First-principles data

compound & symmetry & system & functional & remark & result \\
\hline
N2H4(ads) → 2 NH2(ads) on Mo(110) with 6.2 preadsorbed I atoms per nm² & - & slab area 1.12 × 10⁻¹⁴ cm² per cell & RPBE//rev-vdW-DF2 & not checked against measurements & reaction energy at infinite separation of the adsorbed species -2.37 eV \\
the gas-phase dissociation Ru(CO)4(py) → Ru(CO)3(py) + CO & - & py: pyridine & ωB97M-V//ωB97X-D3(BJ) & not checked against measurements & dissociation energy at 0 K 1.11 eV \\
H-elimination step cyclo[CH2CH2CH2CH2CH2CH]* → cyclo[CH2CH2CH2CH2CHCH]* + H* on an Pt(111) slab & - & - & harmonic transition-state theory on r2SCAN+rVV10//rev-vdW-DF2 & the same calculation in rev-vdW-DF2 missed its lab check on barriers & log10 of the rate constant of the forward reaction in s⁻¹ at 200 °C 5.8; log10 of the rate constant of the forward reaction in s⁻¹ at 300 °C 7.1; log10 of the rate constant of the forward reaction in s⁻¹ at 400 °C 8.0; log10 of the site-normalized backward rate constant in s⁻¹ at unit coverages, 300 °C 3.7 \\
P-4m2 GaAlAs2 doped with 1.4×10²¹ cm⁻³ Te (6.25% of the As sites) & - & atomically ordered alloy, neutral dopants on a regular lattice, r2SCAN cell of the dopant-free crystal & DFT-r2SCAN & the same calculation in HSE06 missed its lab check & relative SOC correction to m_opt for the undoped host with rigid bands at the same electron concentration n 0.0 % \\
the third transition state in the aqueous cleavage of the Zr-O bond of Zr(OSiH3)2(OH)-OSiH3 (a cluster model of a silicate of Zr) by HF with H3O⁺ & - & 3 further explicit waters, etchant at 1 mol/L, its parts already together, a path on which the metal first binds the new group; at this point: Zr-O breaks & ωB97M-V/SMD//B3LYP-D4 & - & Wiberg index of the scissile Zr–O bond to the leaving group 0.07; intrinsic atomic orbital (IAO) charge on the Zr center 1.79 e; q_IAO(leaving O) -0.88 e \\
antiferrodistortive SrTiO3 & - & point defect Ni(Ti), spin-polarized, total moment 1 μB at charge state -1 and 2 μB at charge state -2 & DD-r2SCAN + one-dimensional multiphonon theory with HSE06 coupling & one charge is never the lowest (negative U); the carrier changes its orbital on the way; depends on the cell's size; may include a distortion of the host itself; depends on where the coupling is taken; such values missed their lab check badly, and real capture can be far faster & direct multiphonon electron capture cross-section at 300 K, charge state -1 9.6e-20 cm² \\
monoclinic HfO2 & P21/c & Al on Hf's site next to Nb on Hf's site, charge -1, spin 1/2, about C1 symmetry, nucleus: Hf with 7 O at 2.04 to 2.26 Å, 3.47 Å from the atom with the most spin & DD-PBE0 on HSE06 geometries & - & Voronoi spin population of the atom 0.004 electrons \\
bixbyite Y2O3 & - & point defect Ni(Y), charge +1, on the Y site with 6 O at 2.28 Å, atom: Y with 6 O at 2.22 to 2.33 Å, 4.0 Å from the defect & r2SCAN ΔSCF & such values missed their lab check, which had only other elements & yttrium 3d core-electron binding energy minus its value at the same site in the defect-free lattice 0.29 eV; ΔEB(Y 3d) relative to the perfect-crystal Y site average 0.26 eV; initial-state contribution to the Y 3d core-level shift relative to the same site in the perfect crystal 0.35 eV; core-hole screening component of the yttrium 3d XPS chemical shift vs. the same crystallographic site in the defect-free crystal -0.06 eV \\
a shorted capacitor of polar (Pca21) Hf0.5Zr0.5O2 (001) between Ti-ended TiN(111) electrodes & - & 8 cation planes thick, ordered alloy, rock-salt TiN strained to fit the film, abrupt single-domain model, polarization counted from cubic fluorite, with Ta in place of the metal of the electrode's first plane at its top interface, polarized away from the top interface & TASK on r2SCAN+rVV10 geometries & not checked against measurements; the film became distorted at an interface; the reference film became distorted at an interface & ΔΦBn at the top interface vs. the unmodified interface 0.07 eV \\
polar orthorhombic ZrO2 (space group 29) with cation-site Lu at 6.25% and compensating O vacancies on 1.56% of the O sublattice & - & epitaxial constraint: polar phase (111), biaxial strain -2%, orientation of lowest energy for this phase, 1 SQS, Zr30Lu2O63 & HSE06 on r2SCAN+rVV10 geometries & not checked against measurements & ΔE relative to the polar Pca2_1 film -0.7 meV per formula unit \\
aqueous conversion of [VO(C2H4NO2)(H2O)3]⁺ (distorted octahedral, doublet, ligand bound by 1 amine N and 1 carboxyl O) to [VO(C2H4NO2)(H2O)2]⁺ (square pyramidal, doublet, ligand bound by 1 amine N and 1 carboxyl O) & - & balanced by liquid water; ligand, in any protonation state: glycinate & ωB97M-V/SMD//B3LYP-D4 with no outer waters & not checked against measurements & ΔG° at 25 °C 10.6 kJ mol⁻¹ \\
the gas-phase abstraction Ta(CH3O)5 + CH3 → Ta(CH3O)4(HCHO) + CH4 & - & - & ωB97X-D3(BJ) & - & entropy of reaction at 298 K and 1 bar -1.6 J/(mol K); ΔZPVE from reactants to products 1.6 kJ mol⁻¹ \\
the gas-phase ion-pair formation e⁻ + MnCp(CO)2(OH2) → MnCp(CO)2⁻ + H2O⁺ + e⁻ & - & - & B2GP-PLYP-D3(BJ)//ωB97X-D3(BJ) & not checked against measurements; the double hybrid and the other functionals disagree; spin-contaminated & thermochemical threshold Eth(0 K) 12.75 eV \\
gaseous CH2FCH=CH2 & - & name: 3-fluoropropene & G0W0@ωB97X-D3(BJ)//ωB97X-D3(BJ) & - & EB of occupied level 1 (numbered from the HOMO, degenerate levels grouped) 10.3 eV; EB of occupied level 2 (numbered from the HOMO, degenerate levels grouped) 12.8 eV; EB of occupied level 3 (numbered from the HOMO, degenerate levels grouped) 13.5 eV; EB of occupied level 4 (numbered from the HOMO, degenerate levels grouped) 14.0 eV; EB of occupied level 5 (numbered from the HOMO, degenerate levels grouped) 15.2 eV; EB of occupied level 6 (numbered from the HOMO, degenerate levels grouped) 16.8 eV \\
amorphous multicomponent oxide with In, Ga and Zn cations in a mole ratio of 1:4:1 & - & Zn atom (bonded to 4 O; 2.74 Å from the defect) at interstitial H (charge -1; as H on metal; nearest metals Ga at 1.6 Å, Zn at 2.7 Å, Ga at 3.1 Å, Ga at 3.2 Å and Zn at 3.3 Å) & LAK on r2SCAN geometries & such values missed their lab check; a learned potential made the glass; usually not the lowest form at this charge & C_Q (e²qQ/h) of ⁶⁷Zn 21.9 MHz \\
surface reaction H2* + Cl* ⟶ HCl* + H* over mixed Al–Co-terminated CoAl(110) with 7.7 nm⁻² of preadsorbed Cl & - & slab area 0.91 × 10⁻¹⁴ cm² per cell & harmonic transition-state theory on rev-vdW-DF2 & this method missed its lab check on clean surfaces' barriers; DFT didn't follow the whole path & log10 of the site-normalized backward rate constant in s⁻¹ at unit coverages, 300 °C 6.3 \\